crystal & space group & system & theory & remark & result \\
\hline
Zr3GaSe & Cmcm & - & HSE12s & - & volume 21.0 Å³ per atom \\
Sc2Te3 & P-1 & neutral Te vacancy (5-fold site), 30-atom cell & PBEsol & doubtful: the moment doesn't fit the electron count, so bands are partly filled on this k-mesh & net spin moment of the cell 1.147 μB; largest spin moment on one atom 0.116 μB \\